Relaxed structures from a DFT study of the reaction ScBr3* → ScBr2* + Br* on Al/Sc-terminated Al3Sc(111) precovered with 8.6 CH3 per nm²

They can include metastable forms and reference structures, such as a clean host or a free molecule. Learned potentials proposed many of the starting structures, and made any amorphous part.

A slab (Al48C10H30Sc16), relaxed in rev-vdW-DF2 with the first 32 atoms held:
104
Lattice="11.5808 0 0 -5.7904 10.0292 0 0 0 25" pbc="T T F"
Sc 0 0 6
Al 2.895 0 6
Sc 5.79 0 6
Al 8.686 0 6
Al -1.448 2.507 6
Al 1.448 2.507 6
Al 4.343 2.507 6
Al 7.238 2.507 6
Sc -2.895 5.015 6
Al 0 5.015 6
Sc 2.895 5.015 6
Al 5.79 5.015 6
Al -4.343 7.522 6
Al -1.448 7.522 6
Al 1.448 7.522 6
Al 4.343 7.522 6
Al 1.448 0.836 8.364
Al 4.343 0.836 8.364
Al 7.238 0.836 8.364
Al 10.133 0.836 8.364
Sc 0 3.343 8.364
Al 2.895 3.343 8.364
Sc 5.79 3.343 8.364
Al 8.686 3.343 8.364
Al -1.448 5.85 8.364
Al 1.448 5.85 8.364
Al 4.343 5.85 8.364
Al 7.238 5.85 8.364
Sc -2.895 8.358 8.364
Al 0 8.358 8.364
Sc 2.895 8.358 8.364
Al 5.79 8.358 8.364
Al 0.009 1.677 10.723
Sc 2.883 1.692 10.712
Al 5.799 1.677 10.723
Sc 8.674 1.691 10.713
Al 1.457 4.236 10.743
Al 7.247 4.236 10.743
Al -4.324 9.185 10.73
Al -1.419 9.237 10.67
Al 1.466 9.185 10.73
Al 4.371 9.237 10.671
Al -1.476 4.179 10.773
Al 4.314 4.179 10.773
Al -2.877 6.688 10.762
Sc -0.017 6.703 10.796
Al 2.914 6.688 10.762
Sc 5.773 6.703 10.796
Al -2.72 9.98 12.934
Al 3.07 9.98 12.933
Al 1.34 2.431 12.997
Al 7.13 2.431 12.997
Sc 0.043 0.001 13.087
Sc 5.833 0.001 13.087
Al 4.245 2.528 13.127
Al 10.035 2.528 13.127
Al 0.098 4.977 13.086
Al 5.888 4.977 13.086
Al -1.57 7.504 13.136
Al 4.221 7.504 13.136
Al -4.382 7.648 13.07
Al 1.409 7.648 13.07
Sc 2.883 5.02 13.223
Sc 8.673 5.02 13.223
C 0.991 1.516 14.878
C 6.781 1.516 14.878
C 0.848 8.441 14.942
C 6.639 8.443 14.942
C 0.925 4.939 15.02
C 6.716 4.938 15.019
C 3.845 3.178 15.069
C 9.636 3.178 15.068
C -1.959 6.772 15.067
C 3.832 6.772 15.067
H 0.047 1.009 15.166
H 5.836 1.009 15.166
H -0.059 9.044 15.16
H 5.729 9.042 15.164
H 1.824 0.945 15.314
H 7.614 0.944 15.313
H 1.837 4.385 15.291
H 7.628 4.386 15.29
H 0.931 2.457 15.443
H 6.722 2.456 15.444
H -2 4.237 15.376
H 3.791 4.237 15.377
H -2.852 6.204 15.371
H 2.94 6.201 15.37
H 3.014 2.648 15.546
H 8.805 2.648 15.546
H 0.134 4.339 15.488
H 5.927 4.336 15.489
H 0.622 7.516 15.484
H 6.417 7.516 15.483
H -2.135 7.763 15.519
H 3.653 7.763 15.52
H -4.1 8.92 15.464
H 1.691 8.917 15.465
H -1.036 2.82 15.571
H 4.755 2.82 15.571
H 0.954 5.878 15.583
H 6.742 5.877 15.583
H -1.104 6.328 15.59
H 4.688 6.331 15.59
